Calculated properties

| Formula | Symmetry | Functional | me* [m_0] |
|---|---|---|---|
| monoclinic Ra2MnCl6 | P21/c, monoclinic | r2SCAN+U+rVV10 | 3.50 |
| monoclinic Sr3MgSi2O8 | C2/c, monoclinic | DFT-r2SCAN | 0.45 |
| monoclinic AgCoF5 | C2/c, monoclinic | r2SCAN+U | 4.30 |
| trigonal PbAlSbO6 | P-31c, trigonal | DFT-r2SCAN | 0.20 |
| YWO4Br | P-1 | DFT-r2SCAN | 1.70 |
| monoclinic C6H19N4O7P | P21, monoclinic | r2SCAN+rVV10 | 12.00 |
| monoclinic Na2HoIO6 | P21/c, monoclinic | DFT-r2SCAN | 0.71 |
| triclinic ZnGaCl4 | P-1, triclinic | r2SCAN+rVV10 | 1.10 |
| tetragonal YCuMg30O32 | P4/mmm, tetragonal | DFT-r2SCAN | 0.37 |
| rhombohedral TlBiMn2O6 | R3, rhombohedral | r2SCAN+U | 0.99 |
| monoclinic C2H3KN10O3 | P21/c, monoclinic | r2SCAN+rVV10 | 19.00 |
| triclinic C12H7ClFN3 | P-1, triclinic | r2SCAN+rVV10 | 6.80 |
| orthorhombic Ag(HF2)2 | Fddd, orthorhombic | r2SCAN+rVV10 | 11.00 |
| monoclinic Na3Sr2WO6 | C2/m, monoclinic | r2SCAN+U | 4.20 |
| Na3TaSeS3 | R3m | r2SCAN+rVV10 | 2.80 |
| Al2TiCl8 | C2/c | r2SCAN+U+rVV10 | 39.00 |
| tetragonal Cs2ZrBr5Cl | I4mm, tetragonal | r2SCAN+rVV10 | 1.90 |
| monoclinic K2Li2PuS4 | C2/m, monoclinic | DFT-r2SCAN | 22.00 |
| monoclinic Ca3PuN4 | C2/m, monoclinic | DFT-r2SCAN | 2.80 |
| triclinic C32H40N2S2 | P-1, triclinic | r2SCAN+rVV10 | 2.10 |
| monoclinic PrSc3(BO3)4 | C2/c, monoclinic | DFT-r2SCAN | 9.20 |
| Sr2Sb2O2Se3 | C2/m | DFT-r2SCAN | 0.33 |
| BaZn(TeO3)Cl2 | Pnma | DFT-r2SCAN | 3.40 |
| TiFeRhAl | F-43m | DFT-r2SCAN | 0.72 |
| trigonal Ta3TeIBr6 | P3m1, trigonal | r2SCAN+rVV10 | 2.50 |
| monoclinic NiGa2O4 | Cm, monoclinic | r2SCAN+U | 0.29 |
| monoclinic KLi2Bi3S6 | C2/m, monoclinic | DFT-r2SCAN | 0.33 |
| Sr2Mn2SnO8 | C2/m | r2SCAN+U | 2.40 |
| Tm6PuO12 | R-3 | DFT-r2SCAN | 32.00 |
| CuVS2 | R3m | DFT-r2SCAN | 2.60 |
| orthorhombic FrPdF5 | Imma, orthorhombic | DFT-r2SCAN | 1.50 |
| trigonal Ra3In2MoO9 | P-3m1, trigonal | DFT-r2SCAN | 2.60 |